Compound  Space group  Functional  Theoretical band-gap energy [eV]
Pt10CdIn  Cmmm  r2SCAN  0.00
monoclinic Ba2Si3O8  C2/m  HSE06  5.11